{"compound": "titanium aluminum nitride TiAlN₂", "space_group": "I4₁/amd", "method": "DFT (LDA)", "density of states within about 0.2 eV of the Fermi energy [states/eV per atom]": 0.279}